Simulation summary

AgZrO₃ [Im-3] / r2SCAN (remark: the magnetic order is undecided) / total magnetic moment per atom 0.10 μB per atom
Ti₇Ru₄Os₅Sb₄ [R3m] / r2SCAN / total magnetic moment per atom 0.00 μB per atom